Calculated properties

| Crystal | Symmetry | Case | Method | Remark | Surface energy σ [J m⁻²] |
|---|---|---|---|---|---|
| ZrCu$_2$Zn(110) surface | Fm$\bar{3}$m | 6.5 Å thick film | HSE06 | doubtful: it includes the strain energy of another functional's geometry | 1.80 |
| ordered Cs$_{1.5}$Rb$_{1.5}$Bi(11$\bar{2}$0) surface | P3m1 | 16.1 Å thick film | N12 | doubtful: it includes the strain energy of another functional's geometry | 0.13 |
| Ti2VSi6 | C222 | (001) surface, 6.5 Å film | PBEsol | - | 2.11 |
| RuPtNi$_2$(110) surface | P4/mmm | 7.4 Å thick film | WC | doubtful: it includes the strain energy of another functional's geometry | 2.90 |
| NbInS$_2$(11$\bar{2}$0) surface | P$\bar{6}$m2 | 6.6 Å thick film | r2SCAN | - | 1.08 |
| La$_4$GeSb(100) surface | P2$_1$/m | 12.2 Å thick film | SevenNet-l3i5 (machine-learned potential) | - | 0.72 |
| NiAl2 | C2/m | (100) surface, 12.8 Å film | LDA | doubtful: it includes the strain energy of another functional's geometry | 1.39 |
| NaBeP(11$\bar{2}$0) surface | P6$_3$/mmc | 7.3 Å thick film | SOGGA | - | 1.09 |
| Mg$_2$NbPd$_3$(110) surface | P4/mmm | 8.2 Å thick film | LDA | doubtful: it includes the strain energy of another functional's geometry | 1.76 |
| Ga$_4$BP$_4$Sb(11$\bar{2}$0) surface | R3m | 3.8 Å thick film | r2SCAN | - | 0.40 |
| tantalum phosphide (TaP) | I4$_1$md | (100) surface plane, 9.9 Å thick film | PBEsol | - | 3.07 |
| cubic K$_2$PRb(110) | Fm-3m | t$_{film}$ = 11.2 Å | r2SCAN | - | 0.31 |
| Au$_3$In$_2$Bi(010) surface | Cmcm | 3.8 Å thick film | r2SCAN | doubtful: it includes the strain energy of another functional's geometry | 0.59 |
| CrB-type titanium monoboride(100) surface | - | 8.1 Å thick film | PBEsol | - | 3.47 |
| NiTaO$_4$(100) surface | I4$_1$md | 9.8 Å thick film | SOGGA | doubtful: it includes the strain energy of another functional's geometry | 0.91 |
| Sc$_2$ZnGa(110) surface | Fm$\bar{3}$m | 4.7 Å thick film | r2SCAN | - | 1.40 |